First-principles data

Task: estimate the r2SCAN result for Cs2TiGe3O9 (P63/m) (at 600 K).
Answer: median free path (heat carriers) 9.0 nm, median speed (heat carriers) 2.3 km/s and median lifetime (heat carriers) 3.1 ps

Q: What does r²SCAN+U give for CuNi2TeO6 (P1) (at 600 kelvin)?
A: The median free path (heat carriers) is 21 nm, the median speed (heat carriers) is 3.4 km/s and the median lifetime (heat carriers) is 5.5 ps.

Q: What does r2SCAN give for Cr3Se3S (Cm) (at 300 kelvin)?
A: The median free path (heat carriers) is 23 nm, the median speed (heat carriers) is 2.5 km/s and the median lifetime (heat carriers) is 9.0 ps.

Task: estimate the r2SCAN result for AcHS (P63/mmc) (at 300 kelvin).
Answer: median free path (heat carriers) 39 nm, median speed (heat carriers) 2.2 km/s and median lifetime (heat carriers) 18 ps